Calculated properties

| compound | symmetry | case | functional | energy of formation [eV] |
|---|---|---|---|---|
| Cd$_{4}$HgS$_{2}$Se$_{3}$ | #8 | neutral Se monovacancy (VSe) (next to 3 Cd and 1 Hg), supercell size: 30 atoms, reference: pure elements | PBEsol | 1.97 |